DFT results

| Formula | Case | Method | Remark | E_B(I 3d5/2) (adsorbate-free surface E_vac = 0, calibrated to one experimental line) [eV] |
|---|---|---|---|---|
| Si(100)-(2×1) with every dimer capped by one OH and one H, the OH groups aligned on one side of the row | I atom (bonded to Si of the surface; accepting an H bond from O) of reacted HI (split into I (on Si) and H (on Si)), surface coverage 0.85 nm⁻² | r²SCAN ΔSCF on r²SCAN+rVV10 geometries | its lab check passed, but had no case like this; the surface is metastable, as it has a lower form; other products may be lower | 624.25 |